When GaSc2AlN4 in Pmmm, #47 is calculated with GGA-PBEsol, the bulk modulus B is 218 GPa.
We ran MACE-MPA-0 (machine-learned potential) on Cs2RuZnC6N6 in Fm-3m, #225 and found that its bulk modulus B is 59 GPa.
When TiRu2Ni in P4/mmm, #123 is calculated with HSE, the bulk modulus B is 260 GPa.
When Sc2C3N6 in C2/m is calculated with PET-OMAD-S (machine-learned potential), the bulk modulus B is 120 GPa.
We ran GGA-PBEsol on BaAu3Ag2 in P6/mmm, #191 and found that its bulk modulus B is 93 GPa.
When TiV5W2 in I4/mmm, #139 is calculated with GGA-PBEsol, the bulk modulus B is 215 GPa.
We ran HSEsol on WPd3 in P6_3/mmc, #194 and found that its bulk modulus B is 267 GPa.
We ran PET-OMAD-S (machine-learned potential) on Sc3Ru2Cd in P4/mmm and found that its bulk modulus B is 106 GPa.
When Ca3CdF4Cl4 in Pm, #6 is calculated with SevenNet-0+D3(BJ) (machine-learned potential), the bulk modulus B is 28 GPa.
When ordered Cd0.2Zn0.8S in R3m, #160 is calculated with Stillinger-Weber (force field), the bulk modulus B is 80 GPa.
When Cu2GeSe3 in P31m, #157 is calculated with PET-OMat-S (machine-learned potential), the bulk modulus B is 58 GPa.
We ran HSE on HfRh2Ni in P4/mmm and found that its bulk modulus B is 225 GPa.